adsorbed MoF₅ on Mo(321)
functional: rev-vdW-DF2
remark: this method missed its lab check; some starts fell apart, so it may be short-lived
adsorption energy E_ads (negative = bound): -4.74 eV
formation energy, ΔE_form, using solid Mo, HF gas and H₂ gas as references: -5.36 eV

hexane adsorbed on α-cristobalite SiO2(101) with 4.9 single silanols per nm², coverage 0.61 × 10¹⁴ cm⁻², molecular state
functional: ωB97M-V//r2SCAN+rVV10
remark: the same calculation in r2SCAN+rVV10 missed its lab check
adsorption energy (negative if bound): -0.54 eV